DFT results

Within r2SCAN, yttrium aluminum nitride (YAlN2) [#123] (lattice parameters set to YScN2 values) (remark: without LO-TO splitting) is found to have a highest optical phonon frequency at Γ of 546 1/cm. Within optB86b-vdW, ScMgSe2I [#119] is found to have a min. optical phonon freq. at Γ (imag. as negative) of 35.32 1/cm.